DFT results

At the r2SCAN+SOC level, VRuCoIn (P4mm) shows a density of states within about 0.2 eV of the Fermi level of 0.554 states/eV per atom, a largest spin moment on one atom of 1.357 μB and a largest orbital moment on one atom, in size of 0.044 μB.
According to RS-DDH, Rb<sub>2</sub>SrZn<sub>2</sub>S<sub>4</sub> (C2/m) (lattice fixed to that of Cs<sub>2</sub>SrZn<sub>2</sub>S<sub>4</sub>) has a theoretical band gap of 3.82 eV.
At the SevenNet-l3i5 (machine-learned potential) level, Au<sub>2</sub>Ag<sub>2</sub>Ga (C2/c) shows a volume of 17.8 Å³ per atom.
According to SOGGA, Y<sub>2</sub>Co<sub>4</sub>Si<sub>3</sub>P (P4mm) (ferromagnetic (001) planes stacked antiferromagnetically) has a volume of 13.8 Å³ per atom.
At the PET-OMat-S (machine-learned potential) level, MoZn<sub>12</sub> (Im-3) shows a bulk modulus of 79 GPa.
According to PET-OMat-S (machine-learned potential), Ru<sub>2</sub>AgCu<sub>5</sub> (P3m1) has a lowest optical phonon at the zone centre (negative if imaginary) of 36.75 cm⁻¹.
According to hybrid DFT (HSE06), AlAu<sub>3</sub>O<sub>6</sub> (C2/m) has a theoretical smallest direct gap of 2.713 eV.
At the PET-OMat-S (machine-learned potential) level, Pt8Ge (I4/mmm) shows a volume of 15.6 Å³ per atom.